First-principles data

According to r2SCAN, cubic perovskite CsVF3 has a calculated minimum direct energy gap of 2.90 eV.
According to HSE06, monoclinic ZnP2O6 (#9) has a calculated minimum direct energy gap of 7.02 eV.